DFT results

* Al(CH$_{3}$) on Al/Cu-terminated η2-CuAl(001) (axis setting b < c < a): rev-vdW-DF2 shortest adsorbate-surface Al-Al bond length 2.65 Å, d(Al_ads–Cu_surf), shortest 2.74 Å, adsorbate Al–C bond length 1.99 Å, adsorbate C–H bond length 1.10 Å
* α-cristobalite SiO$_{2}$(101) surface with 4.9 single silanol groups/nm², reaction O-H* + GeCl4 + NH3 → O-GeCl3* + NH3·HCl (first ligand exchange), 1.63 nm² cell: r²SCAN+rVV10 (remark: this method missed its lab check on barriers) activation energy from the adsorbed state 0.22 eV, E(TS) − E(separated reactants) -1.03 eV, activation barrier for the reverse reaction, starting from the adsorbed products 0.73 eV
* CH$_{2}$NH$_{2}$(ads) → CH$_{2}$(ads) + NH$_{2}$(ads) on mixed-terminated (Si/Ti) Ti$_{5}$Si$_{3}$(0001): RPBE//rev-vdW-DF2 (remark: the program warned about an electronic state) reaction barrier measured from the adsorbed reactant 0.70 eV
* O vacancy with added H near the interface of SiO2 on the polar faces of 4H-SiC (model 3), 0.8 Å into the amorphous SiO2 from interface 1, the Si face, (0001), of 4H-SiC against SiO2: HSE (remark: one site in one model; one charge is only metastable; the passivant doesn't stay bonded at the defect; this method missed its lab check) thermodynamic transition level ε(+3/+2) relative to the 4H-SiC valence band maximum -0.63 eV, thermodynamic transition level ε(+3/+1) relative to the 4H-SiC valence band maximum -0.89 eV, thermodynamic transition level ε(+2/+1) relative to the 4H-SiC valence band maximum -1.15 eV
* θ-Al2O3 in C2/m, C migration by the vacancy mechanism, path: the lowest for long-range travel along one line, on O's site, paired with a vacancy of O, charge -2: r²SCAN (remark: a rival form or path lies close; not checked against measurements) migration energy E$_{m}$ at ΔV/V$_{0}$ = -1.5% (hydrostatic) 3.813 eV, migration energy E$_{m}$ at ΔV/V$_{0}$ = +1.5% (hydrostatic) 3.927 eV, diffusion barrier at -2% equibiaxial strain in the (001) plane 3.359 eV, diffusion barrier at +2% equibiaxial strain in the (001) plane 4.261 eV, migration energy at -1% strain under uniaxial stress along [100] 3.683 eV, migration energy at +1% strain under uniaxial stress along [100] 4.064 eV
* pre-reaction complex for the gas-phase abstraction reaction Hf(CH$_{3}$O)$_{4}$ + OH → Hf(CH$_{3}$O)$_{3}$(HCHO) + H$_{2}$O, doublet: ωB97X-D3(BJ) carbon–hydrogen distance for the bond that the reaction cleaves 1.11 Å, Mayer bond order for the carbon–hydrogen bond that undergoes cleavage in the reaction 0.90, distance between the O and H atoms that become bonded in the reaction 2.41 Å, Mayer bond order of the O–H bond formed in the reaction 0.00
* dissociation of adsorbed Ir(CH$_{2}$CHCH$_{2}$)$_{3}$ to adsorbed Ir(CH$_{2}$CHCH$_{2}$)$_{2}$ and CH$_{2}$CHCH$_{2}$ on the Ir(211) surface with CO preadsorbed at a coverage of 7.7 nm⁻², 1.82 nm² cell: rev-vdW-DF2 breaking Ir-C bond distance at the TS 2.27 Å, modulus of the imaginary harmonic frequency of the transition structure on a rigid slab 158 cm⁻¹, net atomic Bader charges summed over the adsorbate in the transition state 0.08 e, E$_{ZPE}$(TS) − E$_{ZPE}$(IS) -0.04 eV
* BH$_{3}$ adsorbed on a (110) molybdenum surface already carrying 2.3 acetylacetonate groups per square nanometer, 1.75 nm² cell, acac: acetylacetonate: rev-vdW-DF2 (remark: this method missed its lab check on clean surfaces; the layer has a lower arrangement that the search missed) adsorbate binding energy (negative = attractive) -2.94 eV
* bare Ta(110) slab, surface Ta atom (bonded to 10 Ta, and to 2 C and O of the adsorbate; level with the adsorbate-free surface's top heavy atom) beside the adsorbed product of the step W(CO)5* → W(CO)4* + CO* (earlier: W(CO)6 dissociates at its bond to CO), coverage 0.81 per nm²: r²SCAN+rVV10 (remark: the product may have lower forms) shortest Ta–Ta bond 2.73 Å, longest Ta–Ta bond 3.65 Å, smallest r(Ta–C) to the adsorbed species 2.01 Å, longest surface–adsorbate Ta–C bond 2.22 Å, length of the Ta-O bond to the adsorbed species 2.27 Å
* C54-TiSi2(111) surface step TiI4(a) → TiI3(a) + I(a) (Si-terminated, 3.7 N(CH3)2/nm² preadsorbed), 1.36 nm² cell: harmonic transition-state theory on rev-vdW-DF2 (remark: this method missed its lab check on clean surfaces' barriers; the surface itself rearranges; the layer rearranges into a higher form than its reference, and a lower one may exist; may be too fast, as any rise to the separated fragments isn't counted) log10(k$_{1}$/s⁻¹), forward step, T = 200 °C -2.4, log10(k$_{1}$/s⁻¹), forward step, T = 300 °C 0.1, log10(k$_{1}$/s⁻¹), forward step, T = 400 °C 1.8, log10 of the reactive sticking probability at 300 °C, assuming no blocking by the layer -10.5
* amorphous In-Ga-Zn-O (In:Ga:Zn = 2:1:3), In atom (bonded to 5 O at 2.09 to 2.32 Å), defect-free, quenched sample 3: HSE06 on r²SCAN geometries (remark: such values missed their lab check, which had only other elements; a learned potential made the glass) ¹¹⁵In NQCC (C_Q) -179 MHz
* the reaction CCHCHCHCHCC* → CHCHCHC* + CHCC* on Al/Cu-terminated θ-CuAl2(101): RPBE//rev-vdW-DF2 (remark: not checked against measurements; the surface itself rearranges) reaction energy for separately adsorbed reactants and products 0.66 eV
* reactant adduct in the vapor-phase protolysis step RuCl2(CO)3 + CH3OH → Ru(CH3O)Cl(CO)3 + HCl, singlet: r²SCAN-D4//ωB97X-D3(BJ) (remark: not checked against measurements) enthalpy at 298 K with respect to the infinitely separated reactants -117.4 kJ mol⁻¹
* substitutional Al_Ti at the coincidence-site interface of C54-structure TiSi$_{2}$(001) with bcc-Ta(110), one solute atom per 1.18 nm², matched at 6:15 surface cells, rotated by 10.7°, Ta strained by 1.6% and 0.2%, with a the shortest axis and c the longest: r²SCAN (remark: not checked against measurements; an idealized interface, with no sites tried inside the Ta; the conductor would break within itself first) ΔE$_{seg}$ (substitutional in bulk TiSi$_{2}$ → Ta fracture surface, negative means binding) -2.10 eV
* wurtzite AlN in P63mc, Sc on Al's site next to Ti on Al's site, charge -1, spin 1, about Cs symmetry, nucleus: N with 2 Al at 1.81 Å, 1 Ti at 2.03 Å and 1 Sc at 2.05 Å, 2.03 Å from the atom with the most spin: r²SCAN on HSE06 geometries C$_{Q}$(¹⁴N) 0.70 MHz, N↑ − N↓ in the atom's Voronoi cell 0.054 electrons
* gas-phase dissociative ionization e⁻ + BMe2(NMe2) → BMe2 + NMe2⁺ (rearranged) + 2 e⁻: r²SCAN-D4//ωB97X-D3(BJ) (remark: not checked against measurements) thermochemical threshold E$_{th}$(0 K) 10.87 eV